DFT results

Calculations on the (100) surface of WSi2C3 (I-4m2) (6.2 Å film) with r2SCAN meta-GGA yield a surface energy of 1.88 J/m2.
Calculations on the (001) facet of MgFe$_4$Sn$_6$ (I$\bar{4}$2m, no. 121) (9.5 Å thick film) with SevenNet-0 (machine-learned potential) yield a surface energy of 0.90 J/m2.